Task: estimate the r2SCAN+rVV10 result for trisilylamine adsorbed on dried amorphous SiO2, with strained, exposed Si and 1.4 free OH per nm² (coverage 0.69 per nm², intact) (remark: this method missed its lab check; one small patch, and a learned potential made the glass; the surface is metastable, as it has a lower form; at best metastable, as a reacted form is lower in r2SCAN+rVV10).
Answer: adsorption energy, negative when adsorption is favourable -1.23 eV